- IrI2Br2 in P-1: r2SCAN+rVV10 mean atomic volume 32.5 Å³/atom